Compound; Case; Method; Remark; Result
gas-phase dissociative electron attachment e⁻ + SiMe2(OSiMe3) → SiMe(OSiMe3)⁻ + CH3; -; CCSD(T)//ωB97X-D3(BJ); not checked against measurements; 0 K thermochemical threshold energy 2.05 eV
unpassivated silicon (100) in the p(2×2) tilted-dimer structure; "Cl atom (in Cl2MoO; bonded to Mo; Cl-Mo 2.23 Å) of reacted MoOCl4 (split into Cl2MoO (on Si) and 2 × Cl (on Si)), surface coverage 0.85 nm⁻²"; r2SCAN on r2SCAN+rVV10 geometries; "other products may be lower; less sure, as electrons probably drifted into a level that the hole pulls down"; "QTAIM charge of Cl in the presence of the core hole, including the hole's charge 0.09 e; ΔN_Bader of the adsorbate (core-hole state minus ground state, overestimates charge transfer) 0.51"